According to GGA-PBEsol, Rh7Zn5B3 (space group Pmma) has a resistivity ρ at 300 K of 15 μΩ cm.

At the r²SCAN with spin–orbit coupling level, electrons in As (space group Cmce) (remark: The undoped crystal's own electrons and holes change the coefficient by 10 μV/K or more up to 10¹⁸ per cm³ at 300 K, up to 10¹⁹ at 600 K and up to 10²⁰ at 900 K, and the second set's often at heavier doping and lower temperature too. Those values hang on the gap, and on giving electrons and holes the same relaxation time. r2SCAN usually makes a gap too narrow. HSE06 gives these bands a gap of 0.28 eV) shows a Seebeck coefficient S at T = 900 K and doping concentration 1e+18 cm⁻³ of -61 uV/K, a Seebeck coefficient S at T = 900 K and doping concentration 1e+19 cm⁻³ of -98 uV/K, a Seebeck coefficient S at T = 900 K and doping concentration 1e+20 cm⁻³ of -174 uV/K and a Seebeck coefficient S at T = 900 K and doping concentration 1e+21 cm⁻³ of -102 uV/K.

According to r2SCAN meta-GGA, K2IrH7 (space group C2/c) has a cell volume per atom of 14 A^3/atom.

At the r²SCAN with spin–orbit coupling level, valence-band holes in olivine-type LiInGeO4 shows a maximum S²σ/τ at 300 K of 13 ×10¹⁰ W/(m K² s), a maximum S²σ/τ at 600 K of 23 ×10¹⁰ W/(m K² s) and a maximum S²σ/τ at 900 K of 25 ×10¹⁰ W/(m K² s).